Crystal	Space group	Method	Misfit strain for the best simple symmetry-preserving match to Fe(001) [%]
LaMnSbO	P4/nmm	r²SCAN+rVV10	4.5
ThMnGeO	P4/nmm	r²SCAN+rVV10	0.6